Simulation summary

r2SCAN+rVV10 run on Fe3TaSe5 in P2_1/m, monoclinic finished: largest atomic magnetic moment = 3.06 μB, μ0M = 0.00 T, modulus of the electron spin polarization P(EF) = 0.00 %, energy gain of the FM state over the most stable alternative spin configuration = -213 meV per magnetic atom
r2SCAN run on ErCrCoSi2(311) in Cmme, orthorhombic finished: work function φ = 4.0 eV
r2SCAN run on SrPtSe2 in C2/m, monoclinic finished: E_form = -1.2 eV per atom
r2SCAN+rVV10 run on GaSiSb in Imm2, orthorhombic finished: mean atomic volume = 25 Å³/atom
r2SCAN+rVV10 run on In2SiTe5 in Cmc2_1, orthorhombic finished: mean atomic volume = 35 Å³/atom
r2SCAN run on RhPdZn2 in P4/mmm, tetragonal finished: bulk elastic modulus = 180 GPa
r2SCAN+U run on MnV4O5 in C2/m finished: bulk elastic modulus = 178 GPa
G₀W₀@HSE06 with spin-orbit coupling run on Bi2GeSe4 in R-3m, rhombohedral finished: signed inversion gap at the G0W0 level (negative when bands are inverted) = 0.42 eV, G0W0 class margin = 0.42 eV